DFT results

- C5H6N2OSe [P21/c]: r2SCAN+rVV10 nearest neighbours (H–N) 1.03 Å, nearest neighbours (C–H) 1.08 Å, nearest neighbours (C–O) 1.24 Å, nearest neighbours (C–N) 1.35 Å, nearest neighbours (C–C) 1.36 Å, nearest neighbours (C–Se) 1.83 Å
- MgHf2ZrRh4 [R-3m]: DFT (r2SCAN) nearest neighbours (Zr–Rh) 2.73 Å, nearest neighbours (Hf–Rh) 2.74 Å, nearest neighbours (Mg–Rh) 2.82 Å
- C14H15Cl2NS [P-1]: r2SCAN+rVV10 nearest neighbours (H–N) 1.07 Å, nearest neighbours (C–H) 1.08 Å, nearest neighbours (C–C) 1.37 Å, nearest neighbours (C–S) 1.72 Å, nearest neighbours (C–Cl) 1.74 Å, nearest neighbours (H–Cl) 1.94 Å
- Y2SnGe [P21/m]: DFT (r2SCAN) nearest neighbours (Sn–Ge) 2.86 Å, nearest neighbours (Y–Ge) 2.98 Å
- Sr3PbF8 [I4/mmm]: DFT (r2SCAN) nearest neighbours (Sr–F) 2.51 Å, nearest neighbours (Pb–F) 2.55 Å
- La2RhAu3Ge4 [P-4m2]: DFT (r2SCAN) nearest neighbours (Au–Ge) 2.54 Å, nearest neighbours (Rh–Ge) 2.56 Å, nearest neighbours (La–Ge) 3.37 Å
- LiTiPdGa [F-43m]: DFT (r2SCAN) nearest neighbours (Li–Ga) 2.64 Å, nearest neighbours (Ti–Pd) 2.64 Å
- TaP4 [C2/c]: DFT (r2SCAN) nearest neighbours (P–P) 2.21 Å, nearest neighbours (Ta–P) 2.46 Å
- Sn2P2Se6 [Pc]: r2SCAN+rVV10 nearest neighbours (P–Se) 2.18 Å, nearest neighbours (Sn–Se) 2.84 Å
- La6Ag2Zn [P-3m1]: DFT (r2SCAN) nearest neighbours (La–Ag) 3.15 Å, nearest neighbours (La–Zn) 3.25 Å
- Ca2Au15Bi2 [R-3m]: DFT (r2SCAN) nearest neighbours (Au–Au) 2.75 Å, nearest neighbours (Au–Bi) 2.97 Å, nearest neighbours (Ca–Au) 3.27 Å
- In5Se [C2/m]: DFT (r2SCAN) nearest neighbours (In–Se) 2.90 Å, nearest neighbours (In–In) 3.03 Å
- YNiCu3 [Cmcm]: DFT (r2SCAN) nearest neighbours (Cu–Cu) 2.40 Å, nearest neighbours (Ni–Ni) 2.40 Å, nearest neighbours (Y–Cu) 2.80 Å
- PuAgCd [P-6m2]: DFT (r2SCAN) nearest neighbours (Ag–Cd) 2.94 Å, nearest neighbours (Pu–Pu) 3.00 Å
- AuInZrS3 [Cmcm]: DFT (r2SCAN) nearest neighbours (Au–S) 2.40 Å, nearest neighbours (Zr–S) 2.57 Å, nearest neighbours (In–S) 2.70 Å
- Ca2Ni3RhSb4 [P-4m2]: DFT (r2SCAN) nearest neighbours (Ni–Sb) 2.49 Å, nearest neighbours (Rh–Sb) 2.60 Å, nearest neighbours (Ca–Ni) 3.32 Å
- C30H44S4 [P-1]: r2SCAN+rVV10 nearest neighbours (C–H) 1.08 Å, nearest neighbours (C–C) 1.37 Å, nearest neighbours (C–S) 1.72 Å
- K3NpPu2O9 [P-3m1]: DFT (r2SCAN) nearest neighbours (Np–O) 2.07 Å, nearest neighbours (Pu–O) 2.14 Å, nearest neighbours (K–O) 3.02 Å
- ScNi5Al4 [P4/mmm]: DFT (r2SCAN) nearest neighbours (Ni–Al) 2.45 Å, nearest neighbours (Sc–Ni) 2.75 Å
- MgTiW(PO4)3 [Cc]: r2SCAN+U nearest neighbours (P–O) 1.50 Å, nearest neighbours (Ti–O) 1.96 Å, nearest neighbours (W–O) 1.96 Å, nearest neighbours (Mg–O) 2.12 Å
- MnCo6As4 [P-6m2]: DFT (r2SCAN) nearest neighbours (Co–As) 2.26 Å, nearest neighbours (Mn–As) 2.77 Å
- Mo(O2)F5 [Immm]: r2SCAN+rVV10 nearest neighbours (O–O) 1.21 Å, nearest neighbours (Mo–F) 1.84 Å
- Bi2Cu2PuO4S2 [I4/mmm]: DFT (r2SCAN) nearest neighbours (Bi–O) 2.29 Å, nearest neighbours (Pu–O) 2.37 Å, nearest neighbours (Cu–S) 2.38 Å
- LaAuGa2 [Cmcm]: DFT (r2SCAN) nearest neighbours (Ga–Ga) 2.61 Å, nearest neighbours (Au–Ga) 2.81 Å, nearest neighbours (La–Ga) 3.13 Å